the gas-phase ligand exchange Rh(CH2CHCH2)(CO)2 + GeH4 → RhH(CO)2 + GeH3CH2CHCH2 | ωB97X-D3(BJ) | Rh-H distance (new bond, first product): 1.52 Å | Mayer bond order of the first product's new rhodium–hydrogen bond: 0.92 | Hirshfeld atomic charge of rhodium in product 1: 0.08 e | r_Ge–C (new bond in product 2): 1.96 Å | MBO of the newly formed Ge–C bond in product 2: 0.98 | Ge Hirshfeld charge (product 2): 0.28 e